Stillinger-Weber (force field) run on Cd₂HgS₃ (No. 119), -1% biaxial strain in the (001) plane finished: energy relative to the unstrained cell = 1.693 meV/atom, mean in-plane stress, positive in tension = -1.097 GPa
MACE-MPA-0 (machine-learned potential) run on CoNi₂Al₂ (No. 44) finished: volume = 12.0 Å³/atom
PET-OMAD-S (machine-learned potential) run on SnSi₇ (No. 8) finished: volume = 21.6 Å³/atom
r²SCAN run on In₂AlGaO₆ (No. 8), -4.5% biaxial strain in the (100) plane, other dimensions held finished: theoretical band gap = 3.28 eV